Calculated properties

Compound  Space group  System  Method  Remark  Result
amorphous In-Ga-Zn oxide (In:Ga:Zn = 10:1:1)  -  In atom (bonded to 6 O; 2.56 Å from the defect) at an O vacancy holding two H (charge +2; as one H on metal and a hydroxyl; the missing O was bonded to 2 In, 1 Ga and 1 Zn; nearest metals In at 2.1 Å, Zn at 2.2 Å, In at 2.2 Å, Ga at 2.4 Å and Ga at 3.7 Å)  r²SCAN  such values missed their lab check, which had only other elements; a learned potential made the glass  nuclear quadrupole interaction constant C_Q(¹¹⁵In) 231 MHz; asymmetry ηQ of the quadrupole coupling tensor 0.38
HfO2 (polar orthorhombic Pca2₁) doped with Pb on 9.38% of the cation sublattice and charge-balanced by vacancies on 4.69% of O sites  -  zero stress, one Hf29Pb3O61 special quasirandom structure (SQS)  PBEsol  not checked against measurements  tr(ε∞)/3 5.34
gas-phase reaction e + AsHBr → AsH + Br⁺ + 2e  -  -  ωB97M-V//ωB97X-D3(BJ)  not checked against measurements  0 K thermochemical threshold energy 14.26 eV
aqueous [MoO2(C2H5O2)(OH)(H2O)]  -  octahedral, singlet, ligand bound by 1 alcohol O and 1 alcohol OH, protonated at coordinated alcohol O; ligand, in any protonation state: ethylene glycol  B3LYP-D4/C-PCM with 12 explicit outer waters  -  mean bond length from Mo to the ligand's alcohol O 1.925 Å; mean bond length from Mo to the ligand's alcohol OH 2.331 Å; average molybdenum–oxo bond length 1.728 angstrom; mean Mo–O(hydroxo) distance 1.897 angstrom; ⟨r(Mo–OH2)⟩ 2.297 angstrom; number of H-bonds donated by the solute to the outer waters 4
aqueous cleavage of the Si-N bond of Si(NH2)2(OH)-NHSiH3 (a cluster model of silicon nitride) by HO2⁻ (keeping its O-O bond)  -  extra explicit waters: 3, etchant: 1 M, mechanism: associative  LC-ωPBE-D3(BJ)/SMD//B3LYP-D4  this method missed its lab check; the change with temperature is unreliable; ωB97M-V's Si-N barriers are far below those from measured etch rates  base-10 logarithm of the per-bond Eyring rate in s⁻¹ at 80 °C and an etchant concentration of 1 mol L⁻¹ 4.2
bare TiN(100) versus amorphous Si3N4 with 4.3 NH2 and 4.3 NH per nm²  -  initial uptake of RuO4 after the inhibitor pyridine (100 Pa; a layer with a one-molecule gap in each cell wherever it stays), precursor at 10 Pa  transition-state theory on r2SCAN+rVV10 (no better than guessing on published processes)  this method missed its lab check on sticking probabilities; first steps on ideal surfaces, not a film's selectivity; one patch of a glass that a learned potential made; the limits are for a further step that takes 1 s or no time; the slab has a lower form; this approach missed its lab check on selectivity; uptake on TiN(100) may be too high  lower end of the estimated range of log10 of the TiN(100) versus Si3N4 uptake-rate ratio at 150 °C 7.5; lower end of the estimated range of log10 of the TiN(100) versus Si3N4 uptake-rate ratio at 250 °C 6.9; lower end of the estimated range of log10 of the TiN(100) versus Si3N4 uptake-rate ratio at 350 °C 6.4; upper limit of log10 of the uptake rate on TiN(100) over that on Si3N4 at 150 °C 10.4; upper limit of log10 of the uptake rate on TiN(100) over that on Si3N4 at 250 °C 9.2; upper limit of log10 of the uptake rate on TiN(100) over that on Si3N4 at 350 °C 8.4
clean W(110)  -  reaction HfCp(NMe2)3 → C11H22HfN3* + H* (by C-H scission; HfCp(NMe2)3 = (cyclopentadienyl)tris(dimethylamido)hafnium) at a full inhibitor layer of ethanol (bound by EtOH → C2H5O* + ½ H2; 6.7 per nm²), less one molecule per cell,, A = 1.48 nm², P = 10 Pa  transition-state theory on optB88-vdW//r2SCAN+rVV10  not checked against measurements; a product has no bond to the surface, and might desorb; assumes that the H is carried off; its electronic state is in doubt; the inhibitors move aside, over an unknown barrier; the reference layer relaxed to a lower form; with estimated vibrations  log10 of the site-normalized net reaction rate in s⁻¹ at 150 °C, with competing channels neglected -23.8; log10 of the site-normalized net reaction rate in s⁻¹ at 250 °C, with competing channels neglected -20.6; log10 of the site-normalized net reaction rate in s⁻¹ at 350 °C, with competing channels neglected -18.4
aqueous cleavage of the Si-O bond of SiH-O at a corner of the cage Si4O6, whose other corners bear H (a cluster model of hydrogen silsesquioxane) by HF  -  extra explicit waters: 3, etchant: 1 M, mechanism: associative  ωB97M-V/SMD//B3LYP-D4  this method missed its lab check  gas-phase electronic term ΔE‡_gas of the Gibbs energy of activation at 25 °C -10.2 kJ/mol; continuum solvation term of the activation Gibbs energy ΔG‡ at 25 °C -3.2 kJ/mol; ZPE contribution to ΔG‡ at 25 °C 1.5 kJ/mol; thermal enthalpy term ΔH‡_therm of the Gibbs energy of activation at 25 °C 1.2 kJ/mol; contribution of the entropy of activation to ΔG‡ at 25 °C (−TΔS‡) 49.5 kJ/mol
a shorted capacitor of wurtzite GaN (0001) between Pt(111) electrodes  -  8 cation planes thick, fcc Pt strained to fit the film, abrupt single-domain model  RPBE on r2SCAN+rVV10 geometries  not checked against measurements  out-of-plane electric field Ez inside the film (negative if antiparallel to P) 0.5 MV/cm
(10-13) symmetric tilt grain boundary about the [1-210] axis in hcp Ru  -  -  PBEsol + Landauer transport  the same calculation in r2SCAN missed its lab check  specific resistance 0.320 fΩ m²; average probability of electron reflection 35.8 %; specific Landauer conductance (per unit area) 1.121 ×10¹⁵ S/m²
[Sb(OH)3](aq) + NH3 ⇌ [Sb(NH3)(OH)3](aq)  -  -  LC-ωPBE-D3(BJ)/SMD//B3LYP-D4 with no outer waters  not checked against measurements, and ωB97M-V/SMD's mean absolute error on binding constants is 8.1 log units  log K value for the reaction at 25 °C -2.1
silicon carbide  P63mc  slip by 1/3[-12-10] on the (10-10) plane, narrowly spaced planes, interplanar spacing 0.89 Å  r²SCAN  not checked against measurements  unstable stacking-fault energy, relaxed only along the normal 4443 mJ/m²; u_max/u_slip on the γ-line, with relaxation only perpendicular to the slip plane 0.5; maximum restoring stress, relaxation along the plane normal only 68.99 GPa
gaseous CF3CN⁻  -  doublet, anion of: trifluoroacetonitrile  ωB97X-D3(BJ)  -  highest C Hirshfeld spin population 0.33; spin population (Hirshfeld) of the nitrogen atom 0.51
fluorinated monoclinic HfO2(-111), with 18.3 F per nm²  -  one impact of a neutral 25 eV H atom, incident along the normal, aimed at a point 0.1 Å from the highest Hf atom, on a line that passes 0.54 Å from F 1.8 Å above the top and 0.10 Å from Hf at the top, slab at 0 K, depths below the host's highest atom, negative above it  r2SCAN molecular dynamics  one trajectory, not a mean  projectile–nearest-atom separation at 0.1 fs 2.81 angstrom; projectile–nearest-atom separation at 1 fs 2.20 angstrom; projectile–nearest-atom separation at 2 fs 1.60 angstrom; projectile–nearest-atom separation at 2.9 fs 1.03 angstrom; projectile–nearest-atom separation at 3.9 fs 0.64 angstrom; projectile–nearest-atom separation at 4.9 fs 1.01 angstrom
gaseous GaMe(OiPr)  -  name: isopropoxo(methyl)gallium  B2GP-PLYP-D3(BJ)//ωB97X-D3(BJ)  not checked against measurements  vertical ionisation energy (VIE) 7.28 eV; AIE 6.29 eV; vertical first electron affinity 0.90 eV; adiabatic electron affinity Eea 1.45 eV; vertical photodetachment energy of the anion 1.74 eV
loss of Cl⁻ from SnCl3 on gas-phase electron attachment to leave neutral SnCl2  -  -  r2SCAN-D4//ωB97X-D3(BJ)  not checked against measurements  0 K thermochemical threshold energy -1.56 eV
Mo(CO)6 adsorbed on Mo(110) precovered with 11.4 H per nm²  -  1.75 nm² cell  optB88-vdW//rev-vdW-DF2  the same calculation in rev-vdW-DF2 missed its lab check on clean surfaces  adsorption energy ΔE_ads (exothermic negative) -3.48 eV; adsorption energy penalty vs. the clean surface (positive = weaker binding) 0.92 eV
gaseous AlBr3(CO)  -  name: tribromo(carbonyl)aluminium  ωB97X-D3(BJ)  -  E_ZPE 0.306 eV; smallest harmonic wavenumber 50 cm^-1; ω_max (harmonic) 2323 cm^-1
a free-standing (001) film of 6 cation layers cut from polar orthorhombic (Pca21) ZrO2  -  polar axis c, 1×2 cell, with 2 × (OH⁻ added on the positive face and H⁺ added on the negative face), doped with 1 Sr for Zr and 1 O vacancy per 53 Å² cell, dopants in the outermost cation layer at the polarization's negative face  PBEsol on r2SCAN+rVV10 geometries  not checked against measurements  energy to dissolve NaCl-structure SrO in the host and precipitate monoclinic ZrO2 -1.470 eV per Sr
isolated Rh adatom on Cl-covered Si(111) (Cl bound 1:1 to the top-layer Si atoms)  -  -  rev-vdW-DF2  the same calculation in r2SCAN+rVV10 missed its lab check on barriers; the adatom is metastable, as it's lower once it enters or rearranges the surface; it may sink or react before it hops; it lies within the top layers, so is no ordinary adatom  hopping diffusion barrier E_hop along the lowest-barrier direction 0.937 eV
nickel disilicide  Fm-3m  substrate-free layer, 3.11 nm thick, parallel to the (111) plane, 30 atomic planes, Si termination top and bottom, bulk-truncated d12(Si–Ni) = 0.78 Å, 300 K, I ∥ [10-1]  PBEsol on rescaled r2SCAN geometries  not checked against measurements  G_ball/W 19.2 G₀/nm; specific ballistic conductance Gb/A 0.477 ×10¹⁵ S/m²; specific ballistic conductance (G/A) divided by its bulk value 0.817; relative conductivity σ/σ_bulk (constant-τ approximation, same τ for both) 0.660
PbTiO3 in its perovskite form  -  (001) film at +3% biaxial strain, space group Amm2, pseudocubic axes a ≤ b, single domain at 0 K and fixed strain  LDA  the same calculation in r2SCAN+rVV10 missed its lab check; functionals give different space groups; the cell is polar, so this may be a frozen ferroelectric's response  average static dielectric constant 148; static relative permittivity along the film normal 114; static k-value in the a direction 164; b-axis static dielectric constant 164; zero-frequency relative permittivity for E ∥ c 114
gas-phase dissociation InCl(OEt) → InCl + OEt  -  -  CCSD(T)//ωB97X-D3(BJ)  not checked against measurements; a structure keeps a stray imaginary mode  D_0 1.05 eV
Sc in place of Al paired with Sc in place of Al at the 180° domain wall on (10-10) in wurtzite AlN  -  the zigzag inversion boundary IDB*, charge 0, defect at (0.333, 0.667, 0) and (-0.333, 0.333, 0.5) of the non-polar parent's cell, one defect per 93 Å² of wall, wall moving held flat  PBEsol on r2SCAN+rVV10 geometries  not checked against measurements  overall DW propagation barrier across the defect site (easier direction) 2.982 eV; Ea for domain-wall motion past the defect (overall, hard direction) 2.984 eV; activation energy for motion of an equal area of pristine domain wall 2.868 eV